Computed values

According to rev-vdW-DF2, AlClF* dissociation to AlF* + Cl* on the (110) face of the γ phase of TiAl, Al-terminated has a Al-Cl distance in the transition state (breaking bond) of 3.31 Å, a magnitude of the transition state's imaginary frequency (rigid slab) of 63 cm-1, a net Bader charge on the adsorbate in the transition state of -1.06 e and a zero-point correction to the forward barrier of -0.01 eV.
According to RPBE, interstitial Si in orthorhombic IrSi (Pnma) (remark: the same calculation in r2SCAN missed its lab check on diffusion in compounds; the perfect crystal would probably distort at 0 K; a lower path may exist; the crystal distorts easily, so it may depend on the cell; may not be converged with the cell's size) has an activation energy of diffusion, formation plus migration (along a, stoichiometric crystal at 300 °C) of 4.02 eV.
At the HSE06-D3(BJ)//r2SCAN+rVV10 level, MoO2Cl2 adsorbed on a full inhibitor layer of aniline (bound by aniline + OH* → C6H6N* + H2O; 2.7 per nm²) on amorphous TiO2 with 4.1 OH per nm² (1.46 nm² cell) (remark: not checked against measurements; one patch of a glass that a learned potential made) shows a molecular adsorption energy (negative if bound) of -1.57 eV.
At the r2SCAN-D4//ωB97X-D3(BJ) level, the gas-phase ion-pair formation e⁻ + HfOF2 → HfF2⁺ + O⁻ + e⁻ (remark: not checked against measurements) shows a thermochemical threshold energy at 0 K of 13.10 eV.
At the r2SCAN+rVV10 level, a surface N atom (bonded to 2 H and Si, and to Si of the adsorbate; donating 2 H bonds to N; 0.1 Å below the adsorbate-free surface's top heavy atom) beside intact adsorbed Si2Cl6 on β-Si3N4(0001) with 6.0 NH2 and 6.0 NH per nm² (coverage 0.67 per nm²) shows a shortest bond length N-H of 1.04 Å, a longest bond length N-H of 1.06 Å, a bond length N-Si of 1.83 Å, a bond length N-Si (to the adsorbate) of 1.83 Å and a shortest hydrogen-bond length from H to its acceptor (donated to N) of 1.73 Å.
According to HSE06, the F–Cl complex (F_i–Cl_C) in 4H-CSi (minimum-energy configuration at every charge state) (remark: not checked against measurements) has a lowest principal value of the elastic dipole (positive if it expands the crystal) (charge +2, Fermi level at the valence band top) of 19.2 eV, a middle principal value of the elastic dipole (positive if it expands the crystal) (charge +2, Fermi level at the valence band top) of 25.2 eV and a highest principal value of the elastic dipole (positive if it expands the crystal) (charge +2, Fermi level at the valence band top) of 31.6 eV.
At the ωB97M-V/SMD//B3LYP-D4 level, the second intermediate in the aqueous cleavage of the Ge-Ge bond of Ge(OH)3-GeH3 (a cluster model of germanium) by HF2⁻ (3 further explicit waters, etchant at 1 mol/L, associative path; at this point: with the bond broken and a new group on the center) shows an intrinsic atomic orbital charge on the central Ge of 1.84 e, an intrinsic atomic orbital charge on the leaving Ge of -0.33 e and a Ge-F Wiberg bond order (new bond) of 0.63.
At the HSE06 on r2SCAN geometries level, an In atom (neighbours O at 2.04, 2.05, 2.09, 2.13 and 2.21 Å; nearest metal Ga at 2.99 Å; 3.76 Å from the defect) at an O vacancy (charge +2; the missing O was bonded to 4 In; nearest metals In at 2.2 Å, In at 2.2 Å, In at 2.7 Å, In at 3.4 Å and In at 3.7 Å) in amorphous In-Ga-Zn-O (In:Ga:Zn = 4:1:1) (remark: such values missed their lab check, which had only other elements; a learned potential made the glass; includes a lasting rearrangement of the glass) shows a quadrupole coupling C_Q of ¹¹⁵In of 99 MHz and a field-gradient asymmetry η of 0.29.
According to optB88-vdW//rev-vdW-DF2, the elementary step *ZnCl → *Zn + *Cl on Co(0001) (remark: the same calculation in rev-vdW-DF2 missed its lab check; no saddle was found on the path) has an energy of the proposed path's top above the adsorbed reactant of 0.13 eV.
According to r2SCAN on HSE06 geometries, the N–Li complex (N_O–Li_Zn) in monoclinic GaInO4Zn (P2/m) (Ga and Zn ordered in rows, charge +1, spin 1/2, on the O site with 2 Ga and 2 Zn at a mean 2.03 Å, about C1 symmetry, nucleus: O with 1 N at 1.35 Å and 1 In at 2.16 Å, 1.35 Å from the atom with the most spin) (remark: this charge is never the stable one; in a test radical the isotropic part was over 25% off the all-electron value) has an isotropic ¹⁷O hyperfine coupling a of -50.8 MHz and an axial ¹⁷O hyperfine coupling b (A∥ = a + 2b) of -59.5 MHz.
According to r2SCAN+rVV10 with HSE06 band edges, a Zn interstitial in zinc-blende AsIn (at the chemical-potential limit giving the lowest formation energy, Δμ(Zn) = 0 eV (elemental reference)) (remark: a lower state may be missing; not checked against measurements) has a formation energy with Fermi level at valence band top (charge +2) of 0.29 eV and a formation energy with Fermi level in mid gap of 0.72 eV.
At the RPBE on r2SCAN geometries level, dissolved Ag in Ru (P63/mmc) (remark: the same calculation in r2SCAN missed its lab check on differences between solutes) shows an equilibrium activation energy of diffusion by vacancies, from its most stable site of 4.36 eV.
According to dielectric-dependent range-separated hybrid r2SCAN, Nb-for-Mo substitution in a freestanding monolayer of MoSi2N4 (remark: depends on the cell's size; such values missed their lab check) has a transition level above valence band (+1/0) of 0.13 eV, a transition level below conduction band (+1/0) of 2.72 eV and a transition level relative to the vacuum level (+1/0) of -5.89 eV.
At the scalar-relativistic ωB97M-V level, an isolated Mo⁰–Pd⁰ atom pair (lowest state found, referenced to the free atoms) (remark: not checked against measurements) shows an interaction energy (0.7 Å apart) of 938.4 eV, an interaction energy (0.8 Å apart) of 547.0 eV, an interaction energy (0.9 Å apart) of 321.8 eV, an interaction energy (1 Å apart) of 194.0 eV, an interaction energy (1.1 Å apart) of 119.4 eV and an interaction energy (1.2 Å apart) of 73.91 eV.
According to ωB97M-V/SMD//B3LYP-D4 with no outer waters, the aqueous [Mg(C2H3O2)(H2O)5]⁺ ion (octahedral, singlet, ligand bound by 1 carboxyl O; ligand, in any protonation state: acetate) has a Wiberg bond order from Mg to the ligand's carboxyl O of 0.12, a lowest Wiberg bond order from Mg to water of 0.09 and a highest Wiberg bond order from Mg to water of 0.10.
According to scalar-relativistic MP2, an isolated F⁰–Sn⁰ atom pair (lowest-lying state found, classical elastic scattering, repulsive part of the interaction, vs. relative kinetic energy) (remark: not checked against measurements) has a momentum-transfer cross section (at 100 eV) of 3.23 Å², a momentum-transfer cross section (at 300 eV) of 1.92 Å², a momentum-transfer cross section (at 1000 eV) of 0.948 Å² and a momentum-transfer cross section (at 3000 eV) of 0.440 Å².